Simulation summary

Crystal & Symmetry & Method & Theoretical band gap with SOC [eV] \\
\hline
In2Ga3Bi & C2/m & DFT (r2SCAN) & 0.00 \\
TaCuGa & Amm2 & DFT (r2SCAN) & 0.00 \\
Ir$_7$Ni$_3$ & C2/m & DFT (r2SCAN) & 0.00 \\
CuPt$_2$Ba$_3$ & Pnma & DFT (r2SCAN) & 0.00 \\